Task: estimate the LAK result for orthorhombic MgCuPCl (Pmm2) (uniaxial [100] strain of +1.5%).
Answer: density of states N(E) averaged over approximately E$_F$ ± 0.2 eV 0.233 states/eV per atom and mean Fermi speed 4.821 10⁵ m/s

Task: estimate the PBEsol result for GaAl5P2Sb4 (Cm) (+3% uniaxial strain along [010]).
Answer: effective mass of electrons 0.28 m0

Q: What does PBEsol give for SnHfO4 (P-421m)?
A: The V/N is 12 Å³/atom.

Q: What does PBE give for Sn4Ge3 (C2/m) (at 6 GPa)?
A: The lattice constant a is 13.00 angstrom, the b is 4.223 angstrom, the unit-cell parameter c is 6.679 angstrom, the ρ$_{calc}$ is 7.113 g/cm3, the mean nearest-neighbour (NN) spacing is 2.825 angstrom and the minimum distance from Ge to its nearest neighbors is 2.724 angstrom.